Task: estimate the r2SCAN with HSE06 band edges result for Zn on In's site in CuMg2InS4 (I-42m) (remark: further charges may be stable).
Answer: zero phonon line (electron capture at charge 0) 1.74 eV, relaxation energy (electron capture at charge 0) 0.15 eV, emission peak if radiative (electron capture at charge 0) 1.60 eV and emission width at 300 K (electron capture at charge 0) 0.21 eV